compound	symmetry	case	theory	result	expt.
hexagonal TaScB₄	No. 191	-	r²SCAN	crystallographic density Dx 7.89 g/cc; E_hull (compound itself excluded from the hull) 11 meV/atom; atomisation energy per atom 7.06 eV per atom; density of states at the Fermi level 0.13 per eV per atom	-
monoclinic Tc₃Nb₃Na₂Te₆	No. 6	-	r2SCAN+rVV10	crystallographic density Dx 6.68 g/cc; E_hull (compound itself excluded from the hull) -39 meV/atom; atomisation energy per atom 4.72 eV per atom	-
trigonal Zn₂OsC₆N₆	No. 162	-	r²SCAN	crystallographic density Dx 3.90 g/cc; E_hull (compound itself excluded from the hull) 185 meV/atom; atomisation energy per atom 5.60 eV per atom	-
rhombohedral IrScS₃	No. 148	-	r²SCAN	crystallographic density Dx 5.96 g/cc; atomisation energy per atom 5.25 eV per atom	-
rhombohedral Cr₃GeO₆	No. 148	-	r2SCAN+U	crystallographic density Dx 4.86 g/cc; E_hull (compound itself excluded from the hull) 20 meV/atom	-
LiAcF4	I41/a	-	r2SCAN+rVV10	crystallographic density Dx 5.93 g/cc; E_hull (compound itself excluded from the hull) 89 meV/atom; atomisation energy per atom 5.56 eV per atom	-
monoclinic Mo₂Nb₂O₁₁	No. 12	-	r²SCAN	crystallographic density Dx 3.75 g/cc; E_hull (compound itself excluded from the hull) 15 meV/atom; atomisation energy per atom 6.13 eV per atom	-
La2Lu2IrAu3	Pmm2	no spin	r²SCAN	crystallographic density Dx 12.08 g/cc; atomisation energy per atom 5.14 eV per atom; density of states at the Fermi level 0.632 per eV per atom	-
HgCd2	P-3m1	no spin	r²SCAN	crystallographic density Dx 10.24 g/cc; atomisation energy per atom 0.83 eV per atom; density of states at the Fermi level 0.35 per eV per atom	-
orthorhombic PdK₂O₂	No. 71	-	r²SCAN	crystallographic density Dx 4.48 g/cc; E_hull (compound itself excluded from the hull) -75 meV/atom	density 4.44 g/cm³ (X-ray density, X-ray diffraction)
hexagonal FeMn₃Zr₂	No. 194	-	r²SCAN	crystallographic density Dx 6.93 g/cc; E_hull (compound itself excluded from the hull) 66 meV/atom; atomisation energy per atom 4.40 eV per atom; density of states at the Fermi level 0.69 per eV per atom	-
Fe2TeO6	P42/mnm	-	r2SCAN+U	crystallographic density Dx 5.72 g/cc	-
RbAgPd2O4	I4/mmm	-	r²SCAN	crystallographic density Dx 6.44 g/cc; atomisation energy per atom 3.45 eV per atom	-
orthorhombic bismuth cobaltite (BiCoO₃)	No. 54	-	r²SCAN	crystallographic density Dx 7.60 g/cc; E_hull (compound itself excluded from the hull) 110 meV/atom; atomisation energy per atom 4.30 eV per atom	-
monoclinic Rh₂FeSe₄	No. 12	-	r²SCAN	crystallographic density Dx 7.17 g/cc; E_hull (compound itself excluded from the hull) 41 meV/atom; atomisation energy per atom 4.11 eV per atom	-
orthorhombic Bi₂InLiCs₂	No. 72	-	PBE	crystallographic density Dx 5.49 g/cc; atomisation energy per atom 2.17 eV per atom	-
orthorhombic Na₄P₂S₇	No. 42	-	r2SCAN+rVV10	crystallographic density Dx 2.19 g/cc; E_hull (compound itself excluded from the hull) 61 meV/atom; atomisation energy per atom 3.42 eV per atom	-
δ-potassium hexafluoroaluminate	-	-	r2SCAN+rVV10	crystallographic density Dx 2.80 g/cc; E_hull (compound itself excluded from the hull) 21 meV/atom; atomisation energy per atom 4.64 eV per atom	-
erlichmanite (osmium disulfide)	-	-	r²SCAN	crystallographic density Dx 9.42 g/cc; E_hull (compound itself excluded from the hull) -496 meV/atom; atomisation energy per atom 5.17 eV per atom	density 9.47 g/cm³ (cubic), cohesive energy 5.11 eV per atom (heats of formation)
cubic Ir₆Zr₄Ge₇	No. 229	-	PBE	crystallographic density Dx 11.52 g/cc; E_hull (compound itself excluded from the hull) 185 meV/atom; atomisation energy per atom 6.12 eV per atom; density of states at the Fermi level 0.60 per eV per atom	-
cubic K3ScF6	Fm-3m	-	r2SCAN+rVV10	crystallographic density Dx 2.61 g/cc; E_hull (compound itself excluded from the hull) 53 meV/atom; atomisation energy per atom 4.78 eV per atom	-
Hg3WO6	P42/mnm	no spin	r²SCAN	crystallographic density Dx 10.23 g/cc; atomisation energy per atom 3.73 eV per atom	-
triclinic FeO₂F₆	No. 2	-	r2SCAN+rVV10	crystallographic density Dx 3.15 g/cc; E_hull (compound itself excluded from the hull) -127 meV/atom; atomisation energy per atom 3.19 eV per atom	-
monoclinic Pb₂S₄O₁₀	No. 5	-	PBE	crystallographic density Dx 4.34 g/cc; E_hull (compound itself excluded from the hull) 50 meV/atom; atomisation energy per atom 4.31 eV per atom	-